CuAuZn2 intermetallic [I4/mmm, #139] by r2SCAN meta-GGA → avg. Bader charge (Cu) 0.07 e, avg. Bader charge (Au) -0.86 e, avg. Bader charge (Zn) 0.40 e
PS [P21/c] by r²SCAN+rVV10 → avg. Bader charge (P) 0.61 e, avg. Bader charge (S) -0.61 e
Cs3AsO3 [P213, #198] by r²SCAN+rVV10 → avg. Bader charge (Cs) 0.82 e, avg. Bader charge (As) 1.55 e, avg. Bader charge (O) -1.34 e
TmRu3B2 (thulium ruthenium boride) [P6/mmm, #191] by r2SCAN meta-GGA → avg. Bader charge (Tm) 1.62 e, avg. Bader charge (Ru) -0.35 e, avg. Bader charge (B) -0.29 e